Computed values

Formula  Symmetry  Case  Method  Binding energy (positive if they attract) (Fermi level at mid-gap) [eV]  Binding energy (positive if they attract) (Fermi level at the conduction band's bottom) [eV]
monoclinic HfO2  P21/c  La on Hf's site next to Sc on Hf's site  HSE06  -0.11  -0.11